Calculated properties

| crystal | symmetry | system | functional | average Mössbauer isomer shift (IS) referenced to CaSnO3 or SnO2 [mm/s] |
|---|---|---|---|---|
| YbAuSn | Imm2 | 119Sn Mössbauer spectrum | DFT (r2SCAN) | 1.78 |
| ordered Hf2.5Zr2.5Sn3 | Amm2 | 119Sn Mössbauer spectroscopy | DFT (r2SCAN) | 1.62 |
| YTaPd2Sn2 | Pmn21 | 119Sn Mössbauer spectrum | DFT (r2SCAN) | 1.58 |
| ordered V3Sn0.75Ge0.25 | Pmmm | 119Sn Mössbauer spectroscopy | DFT (r2SCAN) | 1.44 |
| Sr3Ir2Sn4 | C2/m | 119Sn Mössbauer spectroscopy | DFT (r2SCAN) | 1.94 |
| Y5Sc5Sn6 | Amm2 | 119Sn Mössbauer spectroscopy | DFT (r2SCAN) | 1.78 |
| La2Rh4PtSn3 | P-4m2 | 119Sn Mössbauer spectrum | DFT (r2SCAN) | 1.71 |
| Ba2Au3ZnSn4 | P-4m2 | 119Sn Mössbauer spectroscopy | DFT (r2SCAN) | 2.09 |
| TiFe6Sn6 | P6/mmm | 119Sn Mössbauer spectroscopy | DFT (r2SCAN) | 1.74 |
| RhPd2Sn4 | R-3m | 119Sn Mössbauer spectroscopy | DFT (r2SCAN) | 2.03 |
| MgCuSn2P4 | I-4 | 119Sn Mössbauer spectroscopy | DFT (r2SCAN) | 1.71 |
| MgRu4Sn3 | I4/mmm | 119Sn Mössbauer spectroscopy | DFT (r2SCAN) | 1.18 |
| Ba2Au4ZnSn3 | P-4m2 | 119Sn Mössbauer spectroscopy | DFT (r2SCAN) | 1.96 |
| Ca3PdSn5 | P-62m | 119Sn Mössbauer spectrum | DFT (r2SCAN) | 2.21 |
| Ir6Sn5B2 | P-62m | 119Sn Mössbauer spectrum | DFT (r2SCAN) | 1.57 |
| Sm3Mn4Sn4 | Immm | 119Sn Mössbauer spectroscopy | DFT (r2SCAN) | 1.70 |
| PdSn5As4 | I4/mmm | 119Sn Mössbauer spectroscopy | DFT (r2SCAN) | 2.43 |
| La2PdPt3Sn2 | P3m1 | 119Sn Mössbauer spectroscopy | DFT (r2SCAN) | 1.59 |
| Ba3CaSn3 | Cmcm | 119Sn Mössbauer spectroscopy | DFT (r2SCAN) | 1.99 |
| Ba2InSn7 | P-4m2 | 119Sn Mössbauer spectroscopy | DFT (r2SCAN) | 2.29 |
| Sn4PSe3 | P2/c | 119Sn Mössbauer spectrum | r2SCAN+rVV10 | 3.31 |
| Mg4RhIrSn2 | P-6m2 | 119Sn Mössbauer spectroscopy | DFT (r2SCAN) | 1.66 |
| Ag2Sn3I8 | C2/m | 119Sn Mössbauer spectroscopy | r2SCAN+rVV10 | 4.06 |
| NiRh2Sn4 | C2/m | 119Sn Mössbauer spectroscopy | DFT (r2SCAN) | 1.98 |
| CaIn2Sn2 | Cmcm | 119Sn Mössbauer spectroscopy | DFT (r2SCAN) | 2.59 |
| Sn2O(CO3) | P212121 | 119Sn Mössbauer spectroscopy | DFT (r2SCAN) | 3.36 |
| Ba7Sn3O2 | Cmmm | 119Sn Mössbauer spectroscopy | DFT (r2SCAN) | 2.01 |
| Sn3AsTe2 | C2/c | 119Sn Mössbauer spectroscopy | r2SCAN+rVV10 | 3.10 |
| Fe5Ga3Sn2 | Cmcm | 119Sn Mössbauer spectroscopy | DFT (r2SCAN) | 1.64 |
| Ca3Sn5 | Cmcm | 119Sn Mössbauer spectrum | DFT (r2SCAN) | 2.28 |
| EuZn2Sn2 | P4/nmm | 119Sn Mössbauer spectroscopy | DFT (r2SCAN) | 1.98 |
| Co2PdSn4 | R-3m | 119Sn Mössbauer spectroscopy | DFT (r2SCAN) | 1.85 |